DFT results

formula; space group; case; functional; remark; result
Mg2PdNi; P4/mmm, No. 123; -; HISS; doubtful; average v_F 7.616 10⁵ m/s
Mg2Pb2SnS5; R3m, No. 160; pressure: 2 GPa; DFT-PBEsol; without LO-TO splitting; highest phonon wavenumber at q = 0 (without LO–TO splitting) 324 1/cm